First-principles data

## bare Mo(110) surface, surface Mo atom (bonded to 10 Mo, and to N of the adsorbate; 0.2 Å above the adsorbate-free surface's top heavy atom; one of 3 alike) beside intact adsorbed Hf(NEtMe)4, coverage 0.65 per nm²
r²SCAN+rVV10 results
min. Mo-Mo bond distance: 2.72 Å
longest Mo–Mo bond: 3.20 Å
Mo(surface)-N(adsorbate) bond distance: 2.35 Å